According to ωB97M-V/SMD//B3LYP-D4 with no outer waters, the aqueous species Al(C2H3O2)2(H2O)4⁺ (octahedral, singlet, ligand bound by 2 carboxyl O; ligand, in any protonation state: acetate) has an Al–O(carboxy) WBI of 0.45, a lowest Wiberg index between aluminum and an aqua ligand of 0.34 and a largest Al–water Wiberg bond order of 0.36.